## Cd3ZnTe4 [Cm], (010) surface, 11.3 Å film
PBEsol results
ionization potential: 5.32 eV

## InGa2AlO6 (indium gallium aluminum oxide) [Cm], neutral In_Ga (site 2 of 2), 30 atoms per supercell
HSE06@PBE results
calculated largest eigenvalue gap in the neighborhood of the Fermi level: 3.670 eV
calculated highest occupied to lowest unoccupied eigenvalue gap: 3.670 eV

## Al2PAs [R3m]
HSE06@PBE results
calculated Eg^dir: 3.007 eV

## CoNi2Al3 [P-3m1], (10-10) surface, 10.5 Å film
LDA results
workfunction: 4.53 eV

## B2NP(11-20) surface [R3m], 4.3 Å thick
PBEsol results
surface energy: 1.12 J/m2

## In2GaAlSb4 [Cm], (010) surface, 6.8 Å film
PBE results
surface energy: 0.42 J/m2

## B1 sodium bromide(0 0 1) surface, 6.0 Å thick
PBE results
slab thickness between the outermost nuclei: 3.177 Å

## Sn2PbSeTe2 [P3m1], neutral Pb-on-Sn antisite (next to 6 Te), 24-atom cell, from the pure elements
PBE results
remark: doubtful: it includes the strain energy of another functional's geometry
defect formation energy: -0.13 eV

## InGa2PSb2(1 0 0) surface [I-4m2], 8.5 Å thick
HSE06 results
electron affinity χ: 3.97 eV

## TiSi (titanium monosilicide), thin (100)-oriented layer, thickness ~13 Å, Cu replacing the outermost Si atoms
PBEsol results
workfunction: 3.12 eV

## BSbO4(1 1 0) surface [I41/amd], 6.7 Å thick
r²SCAN results
calculated Eg^dir: 2.091 eV

## ordered PbSe0.6Te0.4(1 0 0) surface [C2/m], 6.5 Å thick
HSE06 results
calculated energy gap: 0.81 eV

## β-mercuric sulfide(1 1 0) surface, 12.5 Å thick
PBEsol results
ionization potential: 5.52 eV
expt.: HgS (phase not stated): ionisation energy 5.9 eV (photoelectric threshold)

## 4H-germanium, neutral V_Ge (site 1 of 2), biaxially strained by -3% in the (0001) plane, supercell of 32 atoms, pure-element chemical potentials
PBEsol results
remark: doubtful: it includes the strain energy of another functional's geometry
defect formation energy: 1.92 eV

## WN2 (tungsten dinitride) [Fd-3m], O_N, 1 out of 16
PBEsol results
remark: doubtful
calculated largest eigenvalue gap in the neighborhood of the Fermi level: 0.640 eV

## anhydrite (calcium sulphate) [Cmcm], (1 0 0) facet, 3.5 Å thick
r²SCAN results
ionization potential: 7.45 eV

## Na2Zn2S3 (sodium zinc sulfide) [P21/c], (0 1 0) facet, 10.6 Å thick
PBEsol results
electron affinity χ: 2.65 eV

## Fe2Ni3 intermetallic [C2/m]
EAM (force field) results
volume: 10.6 A^3/atom

## MgSc4CdAl2 intermetallic [R-3m], In_Mg, 1 out of 4
LDA results
unit-cell edge length a: 4.791 Å
c-axis lattice parameter: 23.49 Å
doped-site bond distance d_avg, averaged over the 8 nearest neighbours: 2.951 Å
per-atom volume change ΔV/V0: -0.034 %

## ordered Ge0.5Si0.5O2(1 0 0) surface [Pmn21], 5.6 Å thick
PBE results
ionization potential: 7.69 eV

## NbVW2 intermetallic [P2/m]
PBE results
unit-cell edge length a: 5.246 Å
b: 4.477 Å
c-axis lattice parameter: 5.494 Å
∠(a, c) of the conventional cell: 99.67 degrees

## Sr2HfTiO6 [P4/mmm]
PBEsol results
volume: 12.7 A^3/atom

## ordered Mg0.75Zn0.25S [Pm-3m], neutral Zn_i, 32 atoms per supercell, pure elements as reference
PET-OMat-S+D3(BJ) (machine-learned potential) results
defect formation energy: 2.38 eV

## CdS [I-4m2], neutral Li interstitial, under -0.5% of biaxial strain in the (001) plane, 32-atom cell, S-rich
PBE results
defect formation energy: -0.48 eV

## Ga2AlP3 (gallium aluminum phosphide) [Imm2], (1 0 0) facet, 5.8 Å thick
PBE results
electron affinity χ: 5.00 eV

## WGeSi [I4mm], neutral W_Ge, 27 atoms per supercell, pure elements as reference
MACE-MPA-0 (machine-learned potential) results
defect formation energy: 1.46 eV

## Sr2HfRuO6 [I4/m]
TPSS results
near-Fermi-level density of states (DOS, window half-width ≈ 0.4 eV): 0.257 states/eV per atom
spin polarization P close to the Fermi level: -83.06 %
maximum atom-resolved spin moment: 1.389 μB

## D019 Ti3In [P63/mmc], Mg_In, 1 out of 6
PET-MAD-S 1.6 (machine-learned potential) results
substitution energy: 1.63 eV

## B2 ruthenium aluminide(1 1 0) surface [Pm-3m], 4.2 Å thick
r²SCAN results
mean nearest-neighbour distance: 2.542 Å
slab thickness between the outermost nuclei: 2.099 Å
minimum interatomic distance: 2.542 Å

## ordered Sc0.5Al0.5N [C2/m]
vdW-DF2 results
volume: 10.7 A^3/atom

## atokite (Pd3Sn), (1 1 1) facet, 9.2 Å thick
PBE results
remark: doubtful: it includes the strain energy of another functional's geometry
surface energy: 1.10 J/m2

## CuO [F-43m], N substituting for O, 25% N
r2SCAN+rVV10 results
near-Fermi-level density of states (DOS, window half-width ≈ 0.4 eV): 0.745 states/eV per atom